First-principles data

Q: What does r²SCAN+SOC give for Ca3Ta3WN7Cl [R3m] (long dopant–dopant distance)?
A: The near-Fermi-level density of states (DOS, window half-width ≈ 0.4 eV) is 0.263 states/eV per atom.

Task: estimate the DFT-LDA result for RbNaCdO2 [C2/c] (remark: doubtful: it includes the strain energy of another functional's geometry).
Answer: E_form -1.31 eV atom⁻¹

Q: What does HSE give for Sn substituting for Ge (next to 3 S) in Ge5SSe3Te [R3m] (1 in 20)?
A: The theoretical widest band gap in the vicinity of the Fermi level is 0.517 eV and the theoretical HOMO-LUMO gap is 0.517 eV.

Q: What does r²SCAN give for ZrIrNiAl [F-43m]?
A: The near-Fermi-level density of states (DOS, window half-width ≈ 0.2 eV) is 0.621 states/eV per atom and the Fermi velocity averaged over the Fermi surface is 4.178 10⁵ m/s.

Task: estimate the AM05 result for the neutral F vacancy (VF) (next to 2 Li and 1 Mn) in Li2MnF5 [C2/c] (cell size N_atoms = 32).
Answer: total magnetic moment per cell 1 μ_B and largest on-site spin moment 4.494 μ_B

Q: What does SevenNet-l3i5 (machine-learned potential) give for neutral Ti on the Si site (TiSi) in TiRh2Si [I4/mmm] (32-atom host supercell, chemical potentials taken from the elemental phases)?
A: The energy of formation is 0.70 eV.

Q: What does GGA-PBEsol give for the (110) face of MgYScAl [F-43m] (5.0 Å thin film)?
A: The γ_surf is 1.26 J/m2.

Task: estimate the PBEsol+D3(BJ) result for I-site Te (TeI) in CsH2I [Pmmn] (on 1 of 8 sublattice sites).
Answer: total magnetic moment per cell 1 μ_B and largest on-site spin moment 0.423 μ_B

Task: estimate the HSE result for cubic perovskite thallium manganese chloride.
Answer: length of lattice vector a 5.052 angstrom
Experiment gives it a = 5.02 Å (G0, cubic perovskite, 330 K).

Q: What does r²SCAN+D3(BJ)-ATM give for the (100) face of CaAg2SnS4 [I-42m] (6.1 Å thin film) (remark: doubtful: it includes the strain energy of another functional's geometry)?
A: The γ_surf is 0.78 J/m2.

Q: What does HSE give for the (10-10) surface of TiPo [P63/mmc] (9.7 Å film)?
A: The near-Fermi-level density of states (DOS, window half-width ≈ 0.2 eV) is 0.506 states/eV per atom.

Task: estimate the r²SCAN result for a neutral La-on-Co antisite (6-fold site) in La3Co2In4 [P3] (27-atom cell, from the pure elements).
Answer: energy of formation 0.41 eV

Q: What does r²SCAN give for Ga-site Zn (ZnGa) (next to 3 As and 1 P) in In5Ga3PAs7 [Pmm2] (on 1 of 6 sublattice sites)?
A: The length of lattice vector a is 4.163 angstrom, the lattice parameter b is 8.337 angstrom, the unit-cell parameter c is 11.92 angstrom, the mean dopant–neighbour distance over the 4 closest atoms is 2.461 angstrom and the per-atom volume change ΔV/V0 is -0.248 %.

Task: estimate the HSE result for the (100) face of FeCoPt2 [I4/mmm] (7.5 Å thin film).
Answer: net magnetization 1.61 Bohr magnetons per atom

Q: What does r²SCAN give for a (110)-oriented slab of Ca5ZnIn4 (~8 Å thick)?
A: The theoretical electronic band gap is 0.00 eV.

Q: What does RS-DDH give for Ag3TiF7 [R3m]?
A: The theoretical widest band gap in the vicinity of the Fermi level is 4.520 eV and the theoretical HOMO-LUMO gap is 4.520 eV.

Q: What does GGA-PBEsol give for Br-site I (IBr) in H4CoO2Br2 [C2/m] (on 1 of 6 sublattice sites)?
A: The length of lattice vector a is 9.131 angstrom, the lattice parameter b is 8.423 angstrom, the unit-cell parameter c is 3.758 angstrom, the mean dopant–neighbour distance over the 2 closest atoms is 2.355 angstrom and the per-atom volume change ΔV/V0 is 3.237 %.

Task: estimate the r²SCAN result for neutral Zn on the Cr site (ZnCr) in ZnCr2Te4 [Fd-3m] (cell size N_atoms = 28).
Answer: mean outward relaxation of the nearest neighbours around the defect 0.047 angstrom and max. displacement of host atoms 0.064 angstrom

Q: What does r²SCAN give for Hf substituting for Ti (site 2 of 4) in Ti9NbZn2 [P4/mmm] (1 in 18)?
A: The substitution energy E_sub is 0.22 eV.

Q: What does WC give for Be-site Rh (RhBe) in β-beryllium oxide (on 1 of 16 sublattice sites) (remark: doubtful: it includes the strain energy of another functional's geometry)?
A: The substitution energy E_sub is 8.91 eV.

Task: estimate the r²SCAN result for the (11-20) surface of 2H-YCuO2 [P63/mmc] (7.0 Å film).
Answer: γ_surf 1.09 J/m2

Task: estimate the DFT-LDA result for a neutral Zn-on-Pd antisite in Pd2AuZn3 [P4/mmm] (24-atom cell, from the pure elements) (remark: doubtful: it includes the strain energy of another functional's geometry).
Answer: energy of formation 1.13 eV

Task: estimate the r²SCAN+rVV10 result for a two-dimensional structure of MnTeMoO6.
Answer: conduction band minimum below the vacuum level 4.79 eV

Task: estimate the HSEsol result for Sn substituting for Si in Sc3PdAl3Si2 [P31m] (1 in 6) (remark: doubtful: the average over energy may be far from the value at the Fermi level itself, and can even change the other way).
Answer: near-Fermi-level density of states (DOS, window half-width ≈ 0.4 eV) 0.326 states/eV per atom